r²SCAN predicts that Sn2CdPbSe4 [Pmmm, #47] has a volume of 26.7 Å³/atom.
HISS predicts that the (100) surface of MgB2S4 [I4/m] (13.5 Å film) has an ionization energy of 7.18 eV.
vdW-DF3-opt1 predicts that Ti4NO [I41md, #109] has a density of states within about 0.4 eV of the Fermi level of 0.572 states/eV per atom.
MS0 predicts that Ba substituting for La in La2ScIr4Ga3 [C222] (1 in 6) (remark: doubtful: it includes the strain energy of another functional's geometry) has a substitution energy of 1.62 eV.
HSE06+D3 predicts that a freestanding sheet of InGeS3 [P-31m, #162] (1-layer) has a cleavage energy of 0.20 J/m2.
HSE12 predicts that Y3AsS2 [P-3m1, #164] has a density of states within about 0.2 eV of the Fermi level of 0.282 states/eV per atom.
GGA-PBEsol gives a (100) slab of Zn6S5Se [C2, #5] (17.2 Å thick film) an ionization energy of 5.91 eV.
r²SCAN predicts that Fe_{Co} in VCo [Pm-3m, #221] (1-in-16 replacement) has a density of states within about 0.4 eV of the Fermi level of 0.711 states/eV per atom, a spin polarisation near the Fermi level of 72.28 %, a net spin moment of the cell of 30.51 μB and a largest spin moment on one atom of 1.652 μB.